DFT results

crystal & space group & case & functional & remark & result \\
\hline
CsVS3 & - & (100) film, about 10 Å thick (on the ordered crystal's own axes) & DFT-LDA & doubtful: the gap is so narrow that the bands may be crossed or inverted & theoretical energy band gap 0.1 eV \\
CoBaF6 & R-3m & neutral V_F defect, supercell size: 32 atoms & r2SCAN meta-GGA & - & average outward displacement of the defect's nearest neighbors 0.236 angstrom; maximum host-atom displacement Δr_max 0.340 angstrom \\